First-principles data

compound	symmetry	functional	result
rhombohedral Ca6O17P4Ra	R-3m	r2SCAN	mean atoms-in-molecules (AIM) basin volume for Ra 26.7 Å³; mean atoms-in-molecules (AIM) basin volume for Ca 11.7 Å³; mean atoms-in-molecules (AIM) basin volume for P 2.8 Å³; mean atoms-in-molecules (AIM) basin volume for O 15.3 Å³
monoclinic O8P2SnTi	P2_1/m	r²SCAN+rVV10	mean atoms-in-molecules (AIM) basin volume for Ti 7.5 Å³; mean atoms-in-molecules (AIM) basin volume for Sn 21.8 Å³; mean atoms-in-molecules (AIM) basin volume for P 2.8 Å³; mean atoms-in-molecules (AIM) basin volume for O 15.2 Å³
SrMg2Al	Cmcm	r2SCAN	mean atoms-in-molecules (AIM) basin volume for Sr 22.7 Å³; mean atoms-in-molecules (AIM) basin volume for Mg 17.2 Å³; mean atoms-in-molecules (AIM) basin volume for Al 53.0 Å³
triclinic CuMgO7P2	P-1	r²SCAN+U	mean atoms-in-molecules (AIM) basin volume for Cu 10.0 Å³; mean atoms-in-molecules (AIM) basin volume for Mg 5.2 Å³; mean atoms-in-molecules (AIM) basin volume for P 2.8 Å³; mean atoms-in-molecules (AIM) basin volume for O 14.7 Å³
tetragonal AgInMn2Te4	I-42m	r²SCAN+rVV10	mean atoms-in-molecules (AIM) basin volume for Ag 25.2 Å³; mean atoms-in-molecules (AIM) basin volume for Mn 17.2 Å³; mean atoms-in-molecules (AIM) basin volume for In 24.2 Å³; mean atoms-in-molecules (AIM) basin volume for Te 43.1 Å³
hexagonal AlBNi3	P6_3/mmc	r2SCAN	mean atoms-in-molecules (AIM) basin volume for Ni 12.8 Å³; mean atoms-in-molecules (AIM) basin volume for Al 6.5 Å³; mean atoms-in-molecules (AIM) basin volume for B 6.5 Å³
trigonal As2Cl9KRb2	P321	r²SCAN+rVV10	mean atoms-in-molecules (AIM) basin volume for Rb 27.6 Å³; mean atoms-in-molecules (AIM) basin volume for K 23.5 Å³; mean atoms-in-molecules (AIM) basin volume for As 13.7 Å³; mean atoms-in-molecules (AIM) basin volume for Cl 30.8 Å³
trigonal BaCoIrO6	P312	r²SCAN+U	mean atoms-in-molecules (AIM) basin volume for Ba 25.3 Å³; mean atoms-in-molecules (AIM) basin volume for Co 7.0 Å³; mean atoms-in-molecules (AIM) basin volume for Ir 10.7 Å³; mean atoms-in-molecules (AIM) basin volume for O 13.9 Å³
tetragonal Ag3Ba2In4Sn	P-4m2	r2SCAN	mean atoms-in-molecules (AIM) basin volume for Ba 28.7 Å³; mean atoms-in-molecules (AIM) basin volume for Ag 26.5 Å³; mean atoms-in-molecules (AIM) basin volume for In 27.1 Å³; mean atoms-in-molecules (AIM) basin volume for Sn 30.9 Å³
monoclinic K2NpPbS4	P2/m	r²SCAN+rVV10	mean atoms-in-molecules (AIM) basin volume for K 21.2 Å³; mean atoms-in-molecules (AIM) basin volume for Pb 24.7 Å³; mean atoms-in-molecules (AIM) basin volume for Np 19.7 Å³; mean atoms-in-molecules (AIM) basin volume for S 32.6 Å³
La2YMgO	P4/mmm	r²SCAN+rVV10	mean atoms-in-molecules (AIM) basin volume for La 29.9 Å³; mean atoms-in-molecules (AIM) basin volume for Y 25.8 Å³; mean atoms-in-molecules (AIM) basin volume for Mg 27.8 Å³; mean atoms-in-molecules (AIM) basin volume for O 13.0 Å³
trigonal F6HfInRb	P-31c	r2SCAN	mean atoms-in-molecules (AIM) basin volume for Rb 26.7 Å³; mean atoms-in-molecules (AIM) basin volume for In 30.6 Å³; mean atoms-in-molecules (AIM) basin volume for Hf 9.8 Å³; mean atoms-in-molecules (AIM) basin volume for F 16.2 Å³